DFT results

According to DFT (r2SCAN), Al3 Cu1 Pr1 (space group I4mm) has an energy liberated by reaction with solid Al of 0.01 eV per Al atom and a weight gain in the first step of aluminum uptake of 9.5 %.

At the DFT (r2SCAN) level, In1 Sc1 Zr2 (space group I4/mmm) (remark: the crystal is unstable) shows an energy liberated by reaction with solid Al of 1.82 eV per Al atom.

At the DFT (r2SCAN) level, C2 Mn1 Y1 (space group Cmcm) (remark: the crystal is unstable) shows an energy liberated by reaction with solid Al of 0.56 eV per Al atom.

At the DFT (r2SCAN) level, Sc4Cu2In5 (space group P2/m) (remark: the crystal is unstable) shows an energy liberated by reaction with solid Al of 0.77 eV per Al atom.

At the DFT (r2SCAN) level, L21 ScCu₂In (remark: the crystal is unstable) shows an energy liberated by reaction with solid Al of 0.64 eV per Al atom.

At the DFT (r2SCAN) level, Ca5Hg3 (space group I4/mcm) shows an energy liberated by reaction with solid Al of 0.49 eV per Al atom and a weight gain in the first step of aluminum uptake of 13.5 %.